Compound	Symmetry	System	Theory	Remark	E_vac − EF [eV]	observed
ZrN(10-10) slab	P6_3/mmc	10.9 Å film	GGA-PBEsol	-	3.41	ZrN (Fm-3m): work function 3.9 eV
Nb2WMoS8	Cm	two-dimensional (2D) nanosheet, 1 layer	optB88-vdW	-	6.23	-
IrNiSi2	-	(010) thin film, about 12 Å thick (on the ordered crystal's own axes), with Pt for the outermost Ir	RPBE	-	4.50	-
Fe3Si(110) slab	Fm-3m	9.9 Å film	r²SCAN	-	4.75	-
Fe4Co(001) slab	I4/mmm	7.0 Å film	LDA	-	4.30	-
Ru	-	(0001) thin film, about 13 Å thick	GGA-PBE	-	5.13	-
alpha-WB	I41/amd	(110) surface, 4.4 Å film	GGA-PBEsol	-	4.77	-
GeTe	-	(100) film, about 12 Å thick, with Sn for the outermost Ge	revPBE	doubtful	3.51	-
Ni3Sn2Sb2(110) slab	C2/m	7.7 Å film	GGA-PBE	-	4.40	-
MoS2	-	I_S center in a sheet, 12.5% I	GGA-PBE	doubtful	4.55	-
HfMoN2	P-6m2	(11-20) surface, 6.0 Å film	GGA-PBEsol	-	3.99	-
GaAl3(100) slab	P2_1/m	13.3 Å film	GGA-PBEsol	-	4.08	-